First-principles data

| compound | symmetry | theory | remark | alloy formation enthalpy from the I-42d parent compounds Cu2STe and Mg2STe [meV/atom] |
|---|---|---|---|---|
| monoclinic MgCuSTe | Cc | HSE | doubtful: it includes the strain energy of another functional's geometry | 41.12 |